DFT results

* hexagonal tungsten carbide (WC) (P6̄m2), WC-type crystal, [0001] tensile test, cell otherwise free to relax: DFT-r2SCAN minimum phonon frequency over q-points commensurate with a small supercell at a tensile strain of 10% (excluding acoustic modes at Γ, imaginary given as negative) 3.14 THz, minimum phonon frequency over q-points commensurate with a small supercell at a tensile strain of 12.5% (excluding acoustic modes at Γ, imaginary given as negative) 0.98 THz
* hexagonal La₂O₃, defect pair of a substitutional Sr impurity at the La site and a substitutional F impurity at the O site, charge +1, spin 1/2, on the O site with 6 La at a mean 2.73 Å, about C1 symmetry, nucleus: O with 3 La at 2.34 to 2.49 Å and 1 Sr at 2.43 Å, 3.06 Å from the atom with the most spin: DFT-HSE06 (remark: a lower, rearranged state exists) spin-up minus spin-down p occupation in the atom's PAW sphere 0.044 electrons
* Mo (Im-3m), randomly placed Ta atoms on Mo sites, 12.0 per 100 lattice sites, atoms at rest, averaged over directions: PBEsol + Kubo-Greenwood (remark: the extrapolation to zero broadening is over 20% unsure; spin-orbit coupling, which is left out, would probably raise it) ρ_0 4.2 μΩ cm, residual resistivity per unit defect concentration 0.35 μΩ cm per % of sites
* Q³ α-cristobalite SiO₂(101) surface (4.9 SiOH nm⁻²), band of the symmetric C-H stretch of CH3 bonded to O (2 modes per cell) at the reacting site after the step O-Hf(OMe)3* + H2O → O-Hf(OH)(OMe)2* + MeOH (earlier: Hf(OMe)4 monomer binds at O-H and loses OMe as MeOH), 1.6 nm² surface cell: DFT-PBEsol (remark: such values missed their lab check in r2SCAN+rVV10; the product may have lower forms) intensity-weighted ⟨ν̃_harm⟩ 2913 cm-1
* the reaction 2 Ni(iPr-amd)2(g) + 7/2 [AlCl3]2(g) + 13/2 H2(g) → Ni2Al3(s) + 4 Al(iPr-amd)Cl2(g) + 13 HCl(g), iPr-amd: N,N'-diisopropylacetamidinate: optB88-vdW//rev-vdW-DF2 (remark: this method missed its lab check, putting depositions too far uphill) E_elec(products) − E_elec(reactants) 5.50 eV, reaction free energy ΔG(T = 200 °C, p_i = 1 bar for each gas) 1.68 eV, reaction free energy ΔG(T = 300 °C, p_i = 1 bar for each gas) 0.89 eV, reaction free energy ΔG(T = 400 °C, p_i = 1 bar for each gas) 0.12 eV
* amorphous In-Ga-Zn oxide (In:Ga:Zn = 5:1:6), In atom (with a share of the trapped electrons; neighbours O at 2.10, 2.11, 2.23 and 2.25 Å; nearest metal In at 2.88 Å; 2.35 Å from the defect) at an O vacancy with one H 2.5 Å away (charge -1; as H on metal; the missing O was bonded to 3 In; the metals nearest to the vacant site are In at 1.9 Å, In at 2.2 Å, In at 2.4 Å, In at 2.5 Å and Ga at 3.6 Å): HSE06 on r2SCAN geometries (remark: such values missed their lab check, which had only other elements; a learned potential made the glass; it may ionize in a larger cell; metals trap two of the electrons, and in HSE06 such forms are almost never as stable as charge +1; includes a lasting rearrangement of the glass) ¹¹⁵In NQCC (C_Q) 281 MHz, quadrupolar asymmetry parameter η_Q 0.43
* monoclinic ZrO₂(001) bearing 7.5 bridging OH per nm² (hydroxylated), reaction O-Ta(NMe2)4* + H2O → O-Ta(NMe2)3(OH)* + HNMe2 (co-reactant's ligand exchange; following O-H* + Ta(NMe2)5 → O-Ta(NMe2)4* + HNMe2; the grafted Ta is bonded to two O of the surface), cell area 1.07 nm²: HSE06-D3(BJ)//r2SCAN+rVV10 (remark: r2SCAN+rVV10 missed its lab check on barriers; a higher saddle may lie on the way; the barrier may be largely the molecule's release from another site; the saddle covers only a later part of the step) forward barrier from the adsorbed state 0.97 eV, relative energy of the TS (separated reactants = 0) 0.34 eV
* hexagonal gallium nitride (GaN) (P6₃mc), recoil event initiated on the nitrogen sublattice, wurtzite, PKA bonded to 4 Ga, 192-atom supercell at 0 K, recoil direction [-0.79 -0.21 1 -0.34], 40° from the direction to a bonded neighbor, impact parameter 1.2 Å with the Ga atom 1.5 Å ahead, single trajectory at a PKA energy of 42.8 eV: PBEsol on r2SCAN geometries (remark: not checked against measurements) excess potential energy ΔE_pot over the pristine lattice at the trajectory's highest-energy snapshot 29.92 eV
* cubic AsGa, defect pair of a H interstitial defect and a substitutional O impurity at the As site, charge +1, spin 1/2, about Cs symmetry, nucleus: As with 4 Ga at 2.45 Å, 6.09 Å from the atom with the most spin, mean of 2 alike: DFT-HSE06 (remark: this charge is never the stable one; the isotropic part lacks core polarization; in a test radical the isotropic part was over 25% off the all-electron value) arsenic-75 hyperfine tensor eigenvalue with the smallest absolute value 27.7 MHz, arsenic-75 hyperfine tensor eigenvalue with the middle absolute value 28.5 MHz, ⁷⁵As A-tensor principal value A_3 (ordered by increasing magnitude) 46.0 MHz
* Hf₀.₅Zr₀.₅O₂:Ba (Pca2₁, 3.12% cation-site substitution, 1.56% of O sites vacant for charge balance), ε = +3% (biaxial), (111) film, Zr₁₆Hf₁₅BaO₆₃ SQS supercell, uniform P reversal, spacer and polar layers trading places: r2SCAN+rVV10 mean anion travel with respect to the cation sublattice 0.465 Å, effective charge per anion over the polarisation reversal path -1.94 e
* cubic TeZn, substitutional F impurity at the Te site, BTE-RTA, T = 300 K, off-centre F with q = +1, n_def = 1 × 10^20 cm^-3, phonon–electron scattering omitted: HSE06 (partly with r2SCAN force constants) + T-matrix and Boltzmann transport (remark: the same calculation in r2SCAN missed its lab check on dopants that give free carriers; the defect's scattering is probably a little low) upper cutoff frequency for 50% of the cumulative phonon thermal conductivity 0.85 THz, phonon mean free path at 50% cumulative thermal conductivity 150 nm
* a-InGaZnO₄ (cooling rate 270 K/ps), O atom (neighbours Zn at 1.93 Å (which has 4 O), Zn at 2.09 Å (4 O), In at 2.18 Å (4 O), In at 2.23 Å (6 O); 3.15 Å from the defect) at an O vacancy (charge 0; the missing O was bonded to 2 In and 1 Ga; nearest metals In at 1.7 Å, In at 1.8 Å, Ga at 2.4 Å, Ga at 3.5 Å and In at 3.7 Å), 1 eV broadening applied, energy calibrant: measured ZnO peak: r2SCAN with a full core hole (remark: such values missed their lab check; a learned potential made the glass; includes a lasting rearrangement of the glass) O K-edge absorption threshold (taken at a cross-section of 0.25 Mb) 531.38 eV, O K-edge XAS centroid (528–548 eV) 538.33 eV, O K-edge XAS peak position (1st of 4 peaks) 533.8 eV, energy of the 2nd of 4 peaks in the O K-edge XANES 538.0 eV, O K-edge absorption peak energy (3rd of 4 peaks) 541.5 eV, energy of the 4th of 4 peaks in the oxygen K-edge X-ray absorption spectrum 545.4 eV